Computed values

| formula | case | functional | remark | result |
|---|---|---|---|---|
| an N vacancy with added 2 H near the interface of Si3N4 on the polar faces of GaN | 1.4 Å into the GaN from interface 1, the Ga face, (0001), of GaN against Si3N4 | hybrid DFT (HSE06) | one site in one model; the passivant doesn't stay bonded at the defect; its depth differs with its charge; this method missed its lab check | transition level above valence band of GaN (+3/+1) 1.99 eV |
| Ga vacancy near the SiO2/GaN(1-100) interface | 1.5 Å into the GaN from interface 2, at a site bonded to 4 N | hybrid DFT (HSE06) | one site in one model; this method missed its lab check | transition level above valence band of GaN (0/-1) 1.31 eV; transition level below conduction band of GaN (0/-1) 1.90 eV; transition level above valence band of amorphous SiO2 (0/-1) 2.58 eV; transition level below conduction band of amorphous SiO2 (0/-1) 4.89 eV; transition level above valence band of GaN (-1/-2) 1.75 eV; transition level below conduction band of GaN (-1/-2) 1.46 eV |
| an N vacancy near the interface of Al2SiO5 on GaN(0001) | 0.8 Å into the GaN from interface 2, the N face, (000-1), of GaN against Al2SiO5, at a site bonded to 3 Ga + 1 Si | DFT (r2SCAN) | one site in one model; one charge is only metastable; the same calculation in HSE06 missed its lab check | transition level above valence band of GaN (-1/-2) 3.49 eV |
| N vacancy with added O near the Al2O3/GaN(0001) interface | 1.5 Å into the GaN from interface 1, the Ga face, (0001), of GaN against Al2O3 | hybrid DFT (HSE06) | one site in one model; one charge is only metastable; its depth differs with its charge; this method missed its lab check | transition level above valence band of GaN (+1/-1) 3.27 eV |
| Al vacancy near the interface of Al0.25Ga0.75N strained in-plane to the GaN(0001) lattice | 3.5 Å into the Al0.25Ga0.75N from interface 2, the N face, (000-1), of GaN against Al0.25Ga0.75N, at a site bonded to 4 N | DFT (r2SCAN) | one site in one model; the same calculation in HSE06 missed its lab check | transition level above valence band of GaN (0/-1) 0.92 eV; transition level above valence band of GaN (-1/-2) 1.31 eV; transition level above valence band of GaN (-2/-3) 1.68 eV |
| V_O defect in the interface region of HfO2 on GaN(0001) | 4.7 Å into the amorphous HfO2 from interface 2, the N face, (000-1), of GaN against HfO2, at a site bonded to 3 Hf | hybrid DFT (HSE06) | one site in one model; one charge is only metastable; the glass itself may hold the carrier; not converged with the cell's size; a lower structure may be missing; this method missed its lab check | transition level above valence band of GaN (+2/+1) 3.78 eV; transition level below conduction band of GaN (+2/+1) -0.57 eV; transition level above valence band of amorphous HfO2 (+2/+1) 4.70 eV; transition level below conduction band of amorphous HfO2 (+2/+1) 0.86 eV; transition level above valence band of GaN (+2/0) 3.51 eV; transition level below conduction band of GaN (+2/0) -0.30 eV |